Calculated properties

1. cubic diamond (C), Be at a substitutional site, charge state +1, 3 unpaired electrons, free-carrier scattering neglected: HSE06 (partly with r2SCAN force constants) + T-matrix and Boltzmann transport (remark: the same calculation in r2SCAN missed its lab check on dopants that give free carriers; leaves out scattering by the defect's spin or reorientation; from a small supercell, whose images affect the defect strongly) kL (300 K, defect conc. 1e17 cm⁻³) 2600 W/(m·K), phononic thermal conductivity at 300 K with 1 × 10¹⁸ defects per cubic centimeter 2510 W/(m·K), lattice thermal conductivity (LTC) with 1 × 10^19 defects/cm^3 at T = 300 K 1960 W/(m·K), κ_latt(300 K) at a defect concentration of 1×10²⁰ cm⁻³ 978 W/(m·K), lattice part of the thermal conductivity at 300 K with 1 × 10²¹ defects per cm³ 385 W/(m·K)
2. 3C-SiC (F-43m), Cu substituting for C, neutral charge state, spin moment 3 μB, defect density 1×10²⁰ cm⁻³: r2SCAN + T-matrix and Boltzmann transport (remark: this method missed its lab check; leaves out scattering by the defect's spin or reorientation; may not be converged in the phonon mesh) phonon thermal conductivity at 300 K with mean free paths limited to 20 nm by boundary scattering 28.9 W/(m·K), phonon thermal conductivity at 300 K with mean free paths limited to 100 nm by boundary scattering 61.6 W/(m·K), phonon thermal conductivity at 300 K with mean free paths limited to 1000 nm by boundary scattering 99.7 W/(m·K)
3. B4 ZnO, Ce substituting for Zn, q = +2, defect density 1×10²⁰ cm⁻³, without phonon-carrier scattering, orientational average: HSE06 (partly with r2SCAN force constants) + T-matrix and Boltzmann transport (remark: the same calculation in r2SCAN missed its lab check on dopants that give free carriers; the defect's scattering is probably a little low) phonon thermal conductivity at 300 K with mean free paths limited to 20 nm by boundary scattering 8.15 W/(m·K), phonon thermal conductivity at 300 K with mean free paths limited to 100 nm by boundary scattering 13.0 W/(m·K), phonon thermal conductivity at 300 K with mean free paths limited to 1000 nm by boundary scattering 17.8 W/(m·K)
4. c-In2O3, As substituting for O, 1E20 defects/cm3 of charge +3, As shifted off its lattice site (interstitial-like, adjacent vacancy), phonon scattering by carriers not included: r2SCAN + T-matrix and Boltzmann transport (remark: this method missed its lab check on dopants that give free carriers; the defect's scattering is probably a little low) κ_lat at 300 K with the defect modeled as a pure force-constant perturbation 7.78 W/(m·K)